Computed values

Fe2AgSe2 (I4/mmm, No. 139), at the lattice parameters of Fe2TlSe2 | PBEsol | DOS within ~0.2 eV of EF: 0.786 states/eV per atom | spin polarization near EF: 6.60 % | max. atomic spin moment ms: 2.570 μB | magnetocrystalline anisotropy energy (positive for an easy axis): 0.155 meV per atom | volumetric magnetocrystalline anisotropy Kmc (positive for easy axis, negative for easy plane): 1.267 MJ/m³ | orbital magnetic moment of the most magnetic element: 0.075 μB
InAl3N3Sb (Cm, No. 8) | AM05 | DOS within ~0.2 eV of EF: 0.226 states/eV per atom
InSb (P63/mmc, No. 194), at the lattice parameters of InAs | HSE12s | DOS within ~0.2 eV of EF: 0.310 states/eV per atom | mean Fermi speed: 10.85 10⁵ m/s
WCu7 (Fm-3m, No. 225), at the lattice parameters of WRh7 | mBEEF (remark: doubtful) | DOS within ~0.2 eV of EF: 0.416 states/eV per atom | max. atomic spin moment ms: 1.713 μB
CrCo3S4 (P-43m, No. 215), under biaxial strain of +2% in the (001) plane, other dimensions fixed | v2-sregTM (remark: doubtful: the average over energy may be far from the value at the Fermi level itself, and can even change the other way) | DOS within ~0.2 eV of EF: 0.918 states/eV per atom
Hf3GeO (Cmcm), +2.4% uniaxial strain along [100] | optB88-vdW | DOS within ~0.2 eV of EF: 0.349 states/eV per atom
Hf2NbMo3 (R-3m), -1% biaxial strain in the (0001) plane | r2SCAN | DOS within ~0.2 eV of EF: 0.558 states/eV per atom | ΔE vs. the undeformed cell: 3.841 meV per atom | mean in-plane stress (negative in compression): -3.285 GPa
MnIr3Al2 (P-3m1, No. 164), under 15 GPa | PBEsol | DOS within ~0.2 eV of EF: 0.331 states/eV per atom | spin polarization near EF: 96.11 % | max. atomic spin moment ms: 3.296 μB | magnetocrystalline anisotropy energy (positive for an easy axis): 0.204 meV per atom | volumetric magnetocrystalline anisotropy Kmc (positive for easy axis, negative for easy plane): 2.573 MJ/m³ | orbital magnetic moment of the most magnetic element: 0.078 μB
YFeI (P-3m1, No. 164) | r2SCAN+D3(BJ) | DOS within ~0.2 eV of EF: 0.355 states/eV per atom | spin polarization near EF: -63.00 % | max. atomic spin moment ms: 1.782 μB
Si5C3 (P-4m2, No. 115) | optB88-vdW (remark: doubtful: the k-mesh, or the interpolation on it, may be too coarse) | DOS within ~0.2 eV of EF: 0.227 states/eV per atom
Mo3Sb (Pm-3n, No. 223) | AM05 | DOS within ~0.2 eV of EF: 0.699 states/eV per atom
PdAuAl2 (P-3m1, No. 164), at the lattice parameters of PdAuIn2 | LAK (remark: doubtful: this method may have relaxed the cell to another structure than the given one) | DOS within ~0.2 eV of EF: 0.295 states/eV per atom | mean Fermi speed: 9.187 10⁵ m/s
TiNbMo3Al3 (Pmm2, No. 25) | r2SCAN | DOS within ~0.2 eV of EF: 0.622 states/eV per atom
Ta4RhNi (I422) | LDA | DOS within ~0.2 eV of EF: 0.825 states/eV per atom
Ti2VPtN (P4/mmm) | OFR2 | DOS within ~0.2 eV of EF: 0.625 states/eV per atom
YGe2 (I41/amd, No. 141), -2% isotropic strain within the (001) plane | SCAN+rVV10 | DOS within ~0.2 eV of EF: 0.349 states/eV per atom
Ti4SnC2Se (P-6m2, No. 187), under 10 GPa | r2SCAN | DOS within ~0.2 eV of EF: 0.399 states/eV per atom
Fe2PtNiN (P4/mmm), at 10 GPa | LDA | DOS within ~0.2 eV of EF: 0.938 states/eV per atom | spin polarization near EF: -56.12 % | max. atomic spin moment ms: 2.404 μB
Sc4Te3Se (Cmmm, No. 65), -1.2% axial strain in the [100] direction | LDA | DOS within ~0.2 eV of EF: 0.658 states/eV per atom
CrIr3 (P63/mmc, No. 194), +0.75% axial strain in the [0001] direction | r2SCAN | DOS within ~0.2 eV of EF: 0.681 states/eV per atom | spin polarization near EF: 37.93 % | max. atomic spin moment ms: 2.030 μB
BaZnIn6 (P4/mmm, No. 123) | HSE06 | DOS within ~0.2 eV of EF: 0.245 states/eV per atom
Au5Al3 (Cmmm, No. 65), at the lattice parameters of Pt5Al3 | HSE12s+SOC | DOS within ~0.2 eV of EF: 0.203 states/eV per atom
Hf6TlGaN (F-43m, No. 216) | HSE06 | DOS within ~0.2 eV of EF: 0.579 states/eV per atom
BaMnNiP2 (I-4m2, No. 119) | PBEsol | DOS within ~0.2 eV of EF: 0.519 states/eV per atom